At the r2SCAN+U+rVV10 level, Mn2LiKO4 (Pmn21, #31) shows a calculated bandgap of 2.28 eV. At the r2SCAN+U level, TcVKO5 (P21/m, #11) shows a calculated bandgap of 0.91 eV.